DFT results

Within WC, monoclinic zirconium niobium vanadium germanide ZrNbVGe6 [P2] (remark: doubtful: it includes the strain energy of another functional's geometry) is found to have an enthalpy of formation of -0.42 eV/atom.